At the rev-vdW-DF2 level, AlCl2 adsorbed on Al-terminated D023-ZrAl3(110) shows a shortest Al-Zr distance (adsorbate Al, surface Zr) of 2.73 Å, a shortest Al(adsorbate)–Al(surface) bond length of 2.93 Å, a shortest Cl-Al distance (adsorbate Cl, surface Al) of 2.48 Å and a r_max(Al–Cl), adsorbate-internal bonds of 2.28 Å.